Calculated properties

We ran r²SCAN+rVV10 on Al2 K3 Sb3 (Cmcm) and found that its occupation n_3p per K atom is 6.0, its centre of gravity of the occupied K 3p states with respect to the top of the valence band is -14.74 eV, its occupation n_3p per Al atom is 1.9, its occupation n_5s per Sb atom is 1.6, its centre of gravity of the occupied Sb 5s states with respect to the top of the valence band is -8.63 eV and its occupation n_5p per Sb atom is 4.1.
We ran r²SCAN+rVV10 on Mo3 S2 Se4 Te2 W1 (P3m1) and found that its Re εr at 633 nm wavelength is 21 and its Im(ε) at 633 nm is 8.3.
When Cu1 Sn2 (Pnma) is calculated with DFT-r2SCAN, the theoretical E_gap is 0.00 eV.
We ran r²SCAN+rVV10 on Mn1 Rb1 S3 Th1 (Cmcm) and found that its volume per atom is 26.4 Å3/atom.